The point defect V_Te⁰ (site 5 of 5) in a sheet of In₂Ga₄Te₅Se (supercell of 36 atoms) was studied in LDA (remark: doubtful), where its ionization potential equals 5.31 eV.